Computed values

Task: estimate the r²SCAN result for Ga2Au5Ca2 in No. 123.
Answer: mean Bader basin volume (Ca) 13.3 Å³, mean Bader basin volume (Au) 24.1 Å³ and mean Bader basin volume (Ga) 16.7 Å³

Q: What does r²SCAN give for BaYIn2 in P4/mmm?
A: The mean Bader basin volume (Ba) is 30.4 Å³, the mean Bader basin volume (Y) is 19.1 Å³ and the mean Bader basin volume (In) is 39.3 Å³.

Q: What does r²SCAN give for Ga2Ru3Y5 in No. 199?
A: The mean Bader basin volume (Y) is 17.2 Å³, the mean Bader basin volume (Ru) is 30.3 Å³ and the mean Bader basin volume (Ga) is 21.6 Å³.

Task: estimate the r2SCAN+rVV10 result for KCdAcCl6 in P-31c.
Answer: mean Bader basin volume (K) 21.6 Å³, mean Bader basin volume (Cd) 15.8 Å³, mean Bader basin volume (Ac) 24.9 Å³ and mean Bader basin volume (Cl) 36.1 Å³

Q: What does r²SCAN give for NiCoTa4 in No. 97?
A: The mean Bader basin volume (Ta) is 16.0 Å³, the mean Bader basin volume (Co) is 14.2 Å³ and the mean Bader basin volume (Ni) is 14.1 Å³.

Q: What does r²SCAN give for TlCoHfS3 in P21/m?
A: The mean Bader basin volume (Tl) is 29.9 Å³, the mean Bader basin volume (Co) is 12.2 Å³, the mean Bader basin volume (Hf) is 12.3 Å³ and the mean Bader basin volume (S) is 26.0 Å³.

Q: What does r²SCAN give for FeMnCr in No. 156?
A: The mean Bader basin volume (Cr) is 12.0 Å³, the mean Bader basin volume (Mn) is 12.3 Å³ and the mean Bader basin volume (Fe) is 12.9 Å³.

Q: What does r²SCAN give for SnCo2La2GeC in No. 8?
A: The mean Bader basin volume (La) is 22.2 Å³, the mean Bader basin volume (Co) is 15.2 Å³, the mean Bader basin volume (Sn) is 26.4 Å³, the mean Bader basin volume (Ge) is 22.9 Å³ and the mean Bader basin volume (C) is 12.8 Å³.

Q: What does r2SCAN+rVV10 give for ZrSeS in No. 11?
A: The mean Bader basin volume (Zr) is 12.8 Å³, the mean Bader basin volume (Se) is 31.5 Å³ and the mean Bader basin volume (S) is 28.9 Å³.

Task: estimate the r²SCAN result for BiAu2As in No. 166.
Answer: mean Bader basin volume (Au) 23.0 Å³, mean Bader basin volume (Bi) 24.3 Å³ and mean Bader basin volume (As) 18.7 Å³

Task: estimate the r2SCAN+rVV10 result for In2MnSeS3 in No. 1.
Answer: mean Bader basin volume (Mn) 14.5 Å³, mean Bader basin volume (In) 19.2 Å³, mean Bader basin volume (Se) 33.3 Å³ and mean Bader basin volume (S) 30.3 Å³

Task: estimate the r²SCAN result for TiRhSr2O6 in No. 12.
Answer: mean Bader basin volume (Sr) 15.4 Å³, mean Bader basin volume (Rh) 10.3 Å³, mean Bader basin volume (Ti) 6.7 Å³ and mean Bader basin volume (O) 11.9 Å³

Q: What does r2SCAN+rVV10 give for Ba5Ge2Te2 in No. 64?
A: The mean Bader basin volume (Ba) is 30.6 Å³, the mean Bader basin volume (Ge) is 42.5 Å³ and the mean Bader basin volume (Te) is 52.5 Å³.

Task: estimate the r²SCAN result for AgYbGdS3 in No. 12.
Answer: mean Bader basin volume (Ag) 19.4 Å³, mean Bader basin volume (Gd) 16.4 Å³, mean Bader basin volume (Yb) 16.6 Å³ and mean Bader basin volume (S) 26.2 Å³

Q: What does r²SCAN give for GaZn5Rh6 in No. 65?
A: The mean Bader basin volume (Rh) is 16.2 Å³, the mean Bader basin volume (Zn) is 10.4 Å³ and the mean Bader basin volume (Ga) is 10.7 Å³.

Q: What does r²SCAN give for SrAl2B28 in P1?
A: The mean Bader basin volume (Sr) is 14.4 Å³, the mean Bader basin volume (Al) is 4.3 Å³ and the mean Bader basin volume (B) is 8.2 Å³.

Q: What does r²SCAN give for SrZr(PO4)2 in P-1?
A: The mean Bader basin volume (Sr) is 17.6 Å³, the mean Bader basin volume (Zr) is 9.9 Å³, the mean Bader basin volume (P) is 2.8 Å³ and the mean Bader basin volume (O) is 15.5 Å³.

Q: What does r2SCAN+rVV10 give for SnCs2Te4 in No. 62?
A: The mean Bader basin volume (Cs) is 39.8 Å³, the mean Bader basin volume (Sn) is 25.3 Å³ and the mean Bader basin volume (Te) is 46.4 Å³.

Task: estimate the r²SCAN result for rhombohedral double perovskite IrLaBa2O6.
Answer: mean Bader basin volume (Ba) 23.6 Å³, mean Bader basin volume (La) 17.3 Å³, mean Bader basin volume (Ir) 11.1 Å³ and mean Bader basin volume (O) 13.6 Å³

Task: estimate the r2SCAN+U result for Rb2TlNpBr6 in P21/c.
Answer: mean Bader basin volume (Rb) 30.6 Å³, mean Bader basin volume (Tl) 33.4 Å³, mean Bader basin volume (Np) 22.1 Å³ and mean Bader basin volume (Br) 45.0 Å³

Q: What does r²SCAN give for Zn9Cu2Sc in No. 141?
A: The mean Bader basin volume (Sc) is 13.3 Å³, the mean Bader basin volume (Cu) is 13.6 Å³ and the mean Bader basin volume (Zn) is 14.6 Å³.

Task: estimate the r2SCAN+U result for PdCoSr2O6 in No. 2.
Answer: mean Bader basin volume (Sr) 16.0 Å³, mean Bader basin volume (Co) 6.9 Å³, mean Bader basin volume (Pd) 10.7 Å³ and mean Bader basin volume (O) 12.3 Å³

Task: estimate the r²SCAN result for AuFe4Zr in No. 216.
Answer: mean Bader basin volume (Zr) 13.3 Å³, mean Bader basin volume (Fe) 12.7 Å³ and mean Bader basin volume (Au) 20.8 Å³

Q: What does r²SCAN give for CuMg2Sr2 in No. 15?
A: The mean Bader basin volume (Sr) is 25.0 Å³, the mean Bader basin volume (Mg) is 27.4 Å³ and the mean Bader basin volume (Cu) is 47.7 Å³.